Simulation summary

Formula, System, Theory, Remark, Shortest O-Y bond distance [Å], Maximum O–Y bond length [Å], Interatomic distance of the O-In bond (substrate to adsorbate) [Å]
hydroxylated (111) surface of bixbyite-type Y₂O₃ with a bridging OH coverage of 3.1 nm⁻², "surface O atom (bonded to 3 Y, and to In of the adsorbate; 0.2 Å below the adsorbate-free surface's top heavy atom; one of 2 alike) beside the adsorbed product of the step O-H* + InMe3 → O-InMe2* + CH4, adsorbed at a surface density of 0.52 × 10¹⁴ per cm²", r²SCAN+rVV10, the product may have lower forms, 2.30, 2.56, 2.21